HfZrIr₂Co₂In₂ [P4̄m2, #115], -0.8% biaxial strain in the (001) plane; HSE03; calculated E_gap 0.0 eV